formula; symmetry; functional; static k value
Sr4O2IBr3; Cm, No. 8; PBEsol; 10.8